Computed values

## C20H22CdN8O6 (P-1)
r²SCAN+rVV10 results
electron effective mass along a direction 26° from [110]: 3.6 mₑ
electron effective mass along a direction 23° from [1−10]: 5.5 mₑ
electron effective mass at 6° from the c axis: 18 mₑ

## RbLiHgSe2 (I-4m2)
r²SCAN+rVV10 results
m_e* (∥ ab): 0.19 mₑ
electron mass parallel to the c-axis: 0.15 mₑ

## Ca6 N2 Se3 (R-3c)
r2SCAN results
m_e* (∥ ab): 0.29 mₑ
electron mass parallel to the c-axis: 0.43 mₑ

## Ge1 I6 Mg2 (P-31m)
r²SCAN+rVV10 results
m_e* (∥ ab): 0.82 mₑ
electron mass parallel to the c-axis: 0.63 mₑ

## C14H14S2 (P21)
r²SCAN+rVV10 results
effective electron mass in the b direction: 5.7 mₑ
electron effective mass along a direction 5° from [101]: 17 mₑ
electron effective mass at 29° from the a axis: 24 mₑ

## Al7 Ca6 F1 O16 (I-42d)
r2SCAN results
m_e* (∥ ab): 0.56 mₑ
electron mass parallel to the c-axis: 0.58 mₑ

## Li8USe6 (R-3)
r2SCAN results
m_e* (∥ ab): 22 mₑ
electron mass parallel to the c-axis: 7.7 mₑ

## RaAlSi5O2N7 (P1)
r2SCAN results
electron effective mass along a direction 22° from [11−1]: 0.39 mₑ
electron effective mass along a direction 18° from [101]: 0.41 mₑ
electron effective mass along a direction 30° from [1−1−1]: 0.45 mₑ

## CsN3O4 (cesium dinitramide) (Pca2_1)
r2SCAN results
effective electron mass in the b direction: 24 mₑ
electron mass parallel to the c-axis: 27 mₑ

## Cr1 Cs1 P2 S5 Se2 (C2)
r²SCAN+rVV10 results
effective electron mass in the b direction: 1.8 mₑ
electron effective mass along a direction 5° from [101]: 20 mₑ

## F21 Rb5 Zr4 (P2_1)
r2SCAN results
effective electron mass in the b direction: 29 mₑ

## F7 Hg1 K3 (Cm)
r2SCAN results
effective electron mass in the b direction: 23 mₑ
electron effective mass at 5° from the a axis: 31 mₑ

## Hg1 K4 P2 (R-3m)
r²SCAN+rVV10 results
m_e* (∥ ab): 0.37 mₑ
electron mass parallel to the c-axis: 0.25 mₑ

## YNbRh2Bi2 (Pmn21)
r2SCAN results
electron mass parallel to the c-axis: 0.55 mₑ
electron effective mass along a: 1.2 mₑ
effective electron mass in the b direction: 2.0 mₑ

## BaIrTeO6 (P312)
r2SCAN results
m_e* (∥ ab): 6.3 mₑ
electron mass parallel to the c-axis: 36 mₑ

## C11H12O5 (P1)
r²SCAN+rVV10 results
electron effective mass along a direction 15° from [110]: 1.4 mₑ
electron effective mass along a direction 20° from [1−11]: 2.3 mₑ
electron effective mass along a direction 12° from [10−1]: 7.8 mₑ

## Hf2 Nd2 O5 S2 (I4/mmm)
r2SCAN results
m_e* (∥ ab): 0.38 mₑ
electron mass parallel to the c-axis: 34 mₑ

## C2 Fe2 O7 (C2/c)
r²SCAN+U+rVV10 results
electron effective mass along a: 9.5 mₑ
effective electron mass in the b direction: 25 mₑ

## CuSO4 (copper sulfate) (Pban)
r²SCAN+rVV10 results
electron mass parallel to the c-axis: 5.1 mₑ
electron effective mass along a: 7.6 mₑ
effective electron mass in the b direction: 14 mₑ

## F2 O6 S2 Zn1 (P-3)
r²SCAN+rVV10 results
m_e* (∥ ab): 0.62 mₑ
electron mass parallel to the c-axis: 0.68 mₑ

## K1 Na1 Nb1 O5 Sm1 (P4/nmm)
r2SCAN results
m_e* (∥ ab): 0.78 mₑ
electron mass parallel to the c-axis: 1.1 mₑ

## Al1 O13 Pb4 Sb3 (R3m)
r2SCAN results
m_e* (∥ ab): 0.30 mₑ
electron mass parallel to the c-axis: 0.28 mₑ

## K1 Lu1 Po2 (R-3m)
r²SCAN+rVV10 results
m_e* (∥ ab): 0.37 mₑ
electron mass parallel to the c-axis: 0.85 mₑ

## Al1 Cu1 Sr1 Te3 (P2_1/m)
r²SCAN+rVV10 results
effective electron mass in the b direction: 0.25 mₑ
electron effective mass at 15° from the a axis: 0.70 mₑ
electron effective mass at 15° from c*: 1.5 mₑ

## ordered MoTe0.5S1.5 (P3m1)
r²SCAN+rVV10 results
m_e* (∥ ab): 0.42 mₑ

## Cs5 F2 O4 Sb1 (Amm2)
r²SCAN+rVV10 results
effective electron mass in the b direction: 0.50 mₑ
electron effective mass along a: 0.53 mₑ
electron mass parallel to the c-axis: 0.55 mₑ

## C10H12MnN6O2Se2 (P2_1/c)
r²SCAN+rVV10 results
electron effective mass along a: 4.5 mₑ
effective electron mass in the b direction: 9.2 mₑ

## Na2CuBr4 (C2/m)
r²SCAN+rVV10 results
effective electron mass in the b direction: 6.2 mₑ
electron eff. mass (8° off the (100) normal): 9.0 mₑ

## Cl2 I4 K2 Np1 (C2/m)
r²SCAN+rVV10 results
effective electron mass in the b direction: 2.6 mₑ
electron effective mass at 12° from c*: 28 mₑ

## Br3 Cd1 H4 N1 (Pnma)
r²SCAN+rVV10 results
effective electron mass in the b direction: 0.29 mₑ
electron effective mass along a: 0.36 mₑ
electron mass parallel to the c-axis: 0.38 mₑ

## O12 P4 Rb1 Tm1 (P2_1/c)
r2SCAN results
electron effective mass at 14° from c*: 0.51 mₑ
effective electron mass in the b direction: 0.53 mₑ
electron effective mass at 14° from the a axis: 0.55 mₑ

## Ca2 Cd1 Cl9 Cs3 (P-3m1)
r²SCAN+rVV10 results
m_e* (∥ ab): 0.74 mₑ
electron mass parallel to the c-axis: 0.81 mₑ